Crystal  Symmetry  Method  Result  experiment
Ba3 C1 O5  I4/mcm  DFT-r2SCAN  crystal density 6.03 g cm⁻³; energy above the convex hull of competing phases 57 meV/atom; atomisation energy per atom 5.63 eV/atom  -
Bi8Al2CrSi9O36  P1  DFT-r2SCAN  crystal density 5.48 g cm⁻³; energy above the convex hull of competing phases 38 meV/atom; atomisation energy per atom 5.45 eV/atom  -
Cd1 Te4 Zn3  I-42m  DFT-r2SCAN  crystal density 5.65 g cm⁻³; energy above the convex hull of competing phases 7 meV/atom; atomisation energy per atom 2.38 eV/atom  -
Bi2WO6  P2/c  DFT-r2SCAN  crystal density 9.14 g cm⁻³; energy above the convex hull of competing phases 59 meV/atom; atomisation energy per atom 5.07 eV/atom  Bi2WO6 (Pca21): density = 9.5 g/cm³
Hf4 Mo1 N5  I4/m  DFT-r2SCAN  crystal density 12.88 g cm⁻³; energy above the convex hull of competing phases 110 meV/atom; atomisation energy per atom 7.10 eV/atom; electronic density of states at the Fermi level N(E_F) 0.22 per eV per atom  -
Au1 B1 Ta2  Cmcm  DFT-r2SCAN  crystal density 16.49 g cm⁻³; energy above the convex hull of competing phases 75 meV/atom; atomisation energy per atom 6.82 eV/atom; electronic density of states at the Fermi level N(E_F) 0.48 per eV per atom  -
As8 Cs6 Ga13 Ge13  F-43m  r²SCAN+rVV10  crystal density 5.56 g cm⁻³; energy above the convex hull of competing phases 20 meV/atom; atomisation energy per atom 3.34 eV/atom; electronic density of states at the Fermi level N(E_F) 0.07 per eV per atom  -
Cu4Pd12S7  I-43m  DFT-r2SCAN  crystal density 8.33 g cm⁻³; atomisation energy per atom 4.04 eV/atom; electronic density of states at the Fermi level N(E_F) 0.289 per eV per atom  -
rock-salt MgSe  -  DFT-r2SCAN  crystal density 4.20 g cm⁻³; energy above the convex hull of competing phases 14 meV/atom; atomisation energy per atom 3.58 eV/atom  density = 4.2 g/cm³ (rock salt); MgSe (phase not stated): cohesive energy = 662 kJ/mol (heats of formation)
Ge2 Hf1 Na1 O1 Ta1 V2  P4/nmm  DFT-r2SCAN  crystal density 8.56 g cm⁻³; energy above the convex hull of competing phases 113 meV/atom; atomisation energy per atom 5.40 eV/atom; electronic density of states at the Fermi level N(E_F) 0.29 per eV per atom  -
Hf5 N10 Y4  P2/m  DFT-r2SCAN  crystal density 8.93 g cm⁻³; energy above the convex hull of competing phases 54 meV/atom; atomisation energy per atom 6.98 eV/atom; electronic density of states at the Fermi level N(E_F) 0.20 per eV per atom  -
Nb6Hg2Zn  I4/mmm  r²SCAN+rVV10  crystal density 10.48 g cm⁻³; energy above the convex hull of competing phases 72 meV/atom; atomisation energy per atom 4.84 eV/atom; electronic density of states at the Fermi level N(E_F) 0.56 per eV per atom  -